rev-vdW-DF2 predicts that the ring species CH<sub>2</sub>CH<sub>2</sub>CH<sub>2</sub>CH<sub>2</sub>CH adsorbed on hexagonal-phase MoSi<sub>2</sub>(10-11) with Si as the outermost layer has a shortest bond from adsorbate C to surface Si of 1.93 Å and a longest C-C bond length within the adsorbate of 1.55 Å.
rev-vdW-DF2 predicts that Ti(CH3NCH2)(N(CH3)2)2Cp adsorbed on Si-terminated C49-TiSi2(021) (axes a < c < b) has a shortest bond from adsorbate C to surface Si of 1.98 Å, a shortest bond from adsorbate H to surface Ti of 2.08 Å, a shortest bond from adsorbate N to surface Si of 1.98 Å, a longest Ti-N bond length within the adsorbate of 2.26 Å, a longest C-N bond length within the adsorbate of 1.49 Å and a longest Ti-C bond length within the adsorbate of 2.44 Å.
rev-vdW-DF2 predicts that SiH<sub>3</sub>CH<sub>2</sub>CHCH<sub>2</sub> on the Ni/Si-terminated NiSi(010) surface (b < a < c setting) has a shortest bond from adsorbate C to surface Si of 1.94 Å, a shortest bond from adsorbate Si to surface Ni of 2.29 Å, a shortest bond from adsorbate Si to surface Si of 2.84 Å, a shortest bond from adsorbate H to surface Ni of 1.58 Å, a longest C-C bond length within the adsorbate of 1.55 Å and a C-Si bond length within the adsorbate of 1.90 Å.
rev-vdW-DF2 predicts that C<sub>2</sub>H<sub>5</sub> adsorbed on the (111) facet of CoSi<sub>2</sub> with Si as the terminating layer has a shortest bond from adsorbate C to surface Si of 1.92 Å, a C-H bond length within the adsorbate of 1.10 Å and a C-C bond length within the adsorbate of 1.53 Å.
rev-vdW-DF2 gives C2 adsorbed on Si-terminated NbSi2(10-12) a shortest bond from adsorbate C to surface Si of 1.80 Å, a shortest bond from adsorbate C to surface Nb of 2.31 Å and a C-C bond length within the adsorbate of 1.34 Å.
rev-vdW-DF2 predicts that CH<sub>2</sub>CC adsorbed on the (10-12) facet of TaSi<sub>2</sub> with Si as the terminating layer has a shortest bond from adsorbate C to surface Si of 1.89 Å, a shortest bond from adsorbate C to surface Ta of 2.29 Å, a shortest bond from adsorbate H to surface Ta of 2.19 Å, a longest C-C bond length within the adsorbate of 1.45 Å and a longest C-H bond length within the adsorbate of 1.13 Å.
rev-vdW-DF2 gives CH2CHCHN(CH2)CH2 adsorbed on Si-terminated NiSi2(111) a shortest bond from adsorbate C to surface Si of 1.95 Å, a longest C-C bond length within the adsorbate of 1.48 Å and a longest C-N bond length within the adsorbate of 1.45 Å.
rev-vdW-DF2 predicts that CHCHCHCHCH on Si-terminated MnP-type RhSi(011), axes b < a < c has a shortest bond from adsorbate C to surface Si of 1.87 Å, a shortest bond from adsorbate C to surface Rh of 2.23 Å and a longest C-C bond length within the adsorbate of 1.49 Å.
rev-vdW-DF2 gives CCC(ads) on IrSi(011) (b < a < c setting) with outermost Si layer a shortest bond from adsorbate C to surface Si of 1.86 Å, a shortest bond from adsorbate C to surface Ir of 2.16 Å and a longest C-C bond length within the adsorbate of 1.36 Å.
rev-vdW-DF2 predicts that CHC adsorbed on Co/Si-terminated CoSi(100) has a shortest bond from adsorbate C to surface Si of 1.83 Å, a shortest bond from adsorbate C to surface Co of 1.96 Å, a C-C bond length within the adsorbate of 1.28 Å and a C-H bond length within the adsorbate of 1.08 Å.